Compound & Space group & Case & Method & Result \\
\hline
trigonal InGa$_{2}$Al$_{3}$Sb$_{6}$ & P3m1 & under biaxial strain of -2% in the (11$\bar{2}$0) plane & DFT-r2SCAN & lattice parameter along the a axis 4.351 Å; c 21.14 Å; D$_{calc}$ 5.024 g cm⁻³; average nearest-neighbor distance ⟨d$_{NN}$⟩ 2.642 Å; minimum first-shell distance around Ga 2.626 Å; longest center-to-vertex distance in the Ga coordination polyhedron 2.675 Å \\
tetragonal InAsO$_{4}$ & I4$_{1}$/amd & - & DFT-r2SCAN & lattice parameter along the a axis 6.836 Å; c 6.203 Å; D$_{calc}$ 5.815 g cm⁻³; average nearest-neighbor distance ⟨d$_{NN}$⟩ 1.774 Å \\
KLaTi2O6 & C2/m & -2% uniaxial strain along [010] & DFT-r2SCAN & lattice parameter along the a axis 11.45 Å; b-axis length 5.304 Å; c 5.928 Å; D$_{calc}$ 3.672 g cm⁻³; average nearest-neighbor distance ⟨d$_{NN}$⟩ 1.980 Å; minimum first-shell distance around Ti 1.749 Å \\
orthorhombic KLiCu$_{2}$Br$_{4}$ & I222 & +0.5% uniaxial deformation along [010] & DFT-HSE06 & lattice parameter along the a axis 6.818 Å; b-axis length 8.092 Å; c 8.563 Å; D$_{calc}$ 3.464 g cm⁻³; average nearest-neighbor distance ⟨d$_{NN}$⟩ 2.471 Å; minimum first-shell distance around Cu 2.282 Å \\
orthorhombic ScCuSnS$_{3}$ & Cmc2$_{1}$ & - & DFT-HSE06 & lattice parameter along the a axis 3.813 Å; b-axis length 13.05 Å; c 9.896 Å; D$_{calc}$ 4.363 g cm⁻³; average nearest-neighbor distance ⟨d$_{NN}$⟩ 2.407 Å; average distance from Cu to its 4 nearest neighbors 2.332 Å \\
Ru5Rh3 & Amm2 & - & DFT-r2SCAN & lattice parameter along the a axis 4.280 Å; b-axis length 5.405 Å; c 9.380 Å; D$_{calc}$ 12.46 g cm⁻³; average nearest-neighbor distance ⟨d$_{NN}$⟩ 2.643 Å \\
tetragonal CdZnSSe & P$\bar{4}$m2 & - & DFT-r2SCAN & lattice parameter along the a axis 4.055 Å; c 11.64 Å; D$_{calc}$ 5.011 g cm⁻³; average nearest-neighbor distance ⟨d$_{NN}$⟩ 2.446 Å \\
Na3TeO3F3 & R3 & at 3 GPa & DFT-HSE06 & lattice parameter along the a axis 5.606 Å; D$_{calc}$ 3.901 g cm⁻³; average nearest-neighbor distance ⟨d$_{NN}$⟩ 2.018 Å; relative change in volume ΔV/V$_{0}$ -5.697 % \\